Simulation summary

HgIn₄Sb₄S (space group R3m), -1% uniaxial strain along [1-100]; r2SCAN; volume: 33.5 Å³/atom